Computed values

With PBEsol, we obtain for a random distribution of platinum vacancies in PtSi (platinum silicide) (Pnma) (6.0 defects per 100 lattice sites, i.e. 12% of the Pt sublattice) (remark: the perfect host distorts too) a DOS at E_F of 0.24 states/(eV atom).

Calculations on a free-standing (111) slab, 0.22 nm thick, of Rh (rhodium metal) (Fm-3m) (1 monolayer) with PBEsol on rescaled r2SCAN geometries yield a DOS at E_F of 2.12 states/(eV atom).

Calculations on a free-standing 0.96 nm diameter [2-1-10] nanowire of Os (P63/mmc) (14 atoms per repeat) with RPBE on rescaled r2SCAN geometries (remark: functionals differ widely on its moments) yield a DOS at E_F of 1.24 states/(eV atom).

Calculations on anti-site disordering in IrAl (Pm-3m) (degree of long-range order η = 0.75, 1 for perfect order, 0 for a random alloy) with LDA on PBEsol geometries (remark: a cell changed shape, which a film might not allow) yield a DOS at E_F of 0.34 states/(eV atom) and an energy per atom relative to the perfect crystal of 0.236 eV atom⁻¹.

Calculations on a free-standing (110) slab, 1.2 nm thick, of TiN (titanium nitride) (Fm-3m) (8 ML thick) with PBEsol on rescaled r2SCAN geometries yield a DOS at E_F of 0.461 states/(eV atom).

Calculations on a free-standing 0.56 nm diameter [111] nanowire of Ag (Fm-3m) (10 atoms per repeat) with r²SCAN (remark: partly reconstructed from the ideal cut) yield a DOS at E_F of 0.241 states/(eV atom).

With RPBE on rescaled r2SCAN geometries, we obtain for a suspended 0.49 nm diameter [110]-oriented nanowire of RuAl (ruthenium aluminide) (Pm-3m) (6 atoms/cell, cell formula Al3Ru3) (remark: partly reconstructed from the ideal cut; functionals differ widely on its moments; its moments gain little, and may vanish with more k-points; another spin state competes) a DOS at E_F of 1.11 states/(eV atom).

With r2SCAN on PBEsol geometries, we obtain for random substitution of nitrogen by chlorine in TaN (tantalum nitride) (P-6m2) (2.9 defects per 100 lattice sites, i.e. 6% of the N sublattice) a DOS at E_F of 0.13 states/(eV atom).